Computed values

r2SCAN+rVV10 run on pyrite-type manganese ditelluride finished: mass density = 6.116 g/cm³, mean NN distance = 2.825 Å, cell parameter a = 6.958 Å, d_min(Mn–any atom) = 2.907 Å [lab value: density = 6.15 g/cm³ (from lattice constant), a = 6.954 Å (pyrite)]